Q: What does HSE06 with a spin-orbit shift give for monolayer YOI stacked on monolayer PbBi$_2$Te$_4$?
A: The calculated band gap E$_g$ of PbBi$_2$Te$_4$ is 0.449 eV and the calculated band gap E$_g$ of YOI is 4.443 eV.

Task: estimate the r2SCAN with HSE06 band edges result for a F dopant on an O site in R-niobia (4i site, fractional coordinates 0.15, 0, 0.51, growth regime where this defect forms most readily) (remark: further charges may be stable).
Answer: defect formation enthalpy with the Fermi energy at midgap -1.31 eV